| Crystal | Symmetry | System | Method | Remark | Bulk modulus [GPa] | expt. |
|---|---|---|---|---|---|---|
| trigonal CaMg2S3 | No. 164 | - | PET-OMat-S+D3(BJ) (machine-learned potential) | - | 75 | - |
| tetragonal AsIrY | No. 109 | - | PET-MAD-S 1.6 (machine-learned potential) | - | 135 | - |
| orthorhombic Ge3SiW2 | No. 38 | - | PBEsol | - | 201 | - |
| monoclinic Ge2LuMn2Ru2ScSi2 | No. 3 | superlattice, 2/2 stacking | MACE-MPA-0 (machine-learned potential) | - | 136 | - |
| CdTi2Si | R-3m | - | PET-OMAD-S (machine-learned potential) | - | 81 | - |
| orthorhombic CrMnP2 | No. 31 | - | SevenNet-0 (machine-learned potential) | - | 137 | - |
| rutile germanium oxide | - | - | r2SCAN | doubtful: two programs disagree under PBEsol | 255 | bulk modulus = 257.6 GPa (rutile structure, 298 K, adiabatic) |
| tetragonal NiPdPtTa | No. 129 | superlattice, 1/1 stacking | EAM (force field) | doubtful: it relaxed to a cell whose proportions differ from the given one's by over 8% | 207 | - |
| rhombohedral Pt4Ti | No. 166 | - | EAM (force field) | - | 219 | - |
| orthorhombic CdY2Zn | No. 51 | - | MACE-MPA-0 (machine-learned potential) | - | 54 | - |
| tetragonal Au3RhTi2 | No. 99 | - | PET-OMat-S (machine-learned potential) | - | 159 | - |
| body-centered cubic molybdenum | - | - | WC | - | 282 | bulk modulus = 261.2 GPa (bcc, polycrystal, 298 K) |
| hexagonal niobium diboride | - | - | PBEsol | - | 302 | - |
| α-ditantalum carbide | - | - | PBEsol | - | 273 | - |
| orthorhombic PtSi2Y | No. 63 | - | PET-OMAD-S (machine-learned potential) | - | 127 | - |
| monoclinic BCW | No. 10 | superlattice, 1/1 stacking | PBEsol | - | 363 | - |
| Hf4AgHgN2 | P-6m2 | 1 + 1 superlattice | PBEsol | - | 162 | - |
| monoclinic Cd2HgS4Zn | No. 7 | superlattice, 2/2 stacking | PET-OMat-S (machine-learned potential) | - | 55 | - |
| trigonal Cr6GeSn | No. 164 | superlattice, 2/2 stacking | PET-OMat-S (machine-learned potential) | - | 167 | - |
| triclinic Bi2PPb2SbZn2 | No. 1 | - | PET-OMat-S (machine-learned potential) | - | 36 | - |
| tetragonal AgCd4 | No. 87 | - | PET-MAD-S 1.6 (machine-learned potential) | - | 64 | - |
| orthorhombic MoPdPt | No. 65 | superlattice, 1/1 stacking | EAM (force field) | - | 177 | - |
| orthorhombic CuLiO2Sr | No. 74 | superlattice, 1/1 stacking | MACE-MPA-0 (machine-learned potential) | - | 74 | - |
| rock-salt TaC | Fm-3m | - | r2SCAN | - | 341 | bulk modulus = 283 GPa (rock salt, single crystal, from measured single-crystal elastic constants) |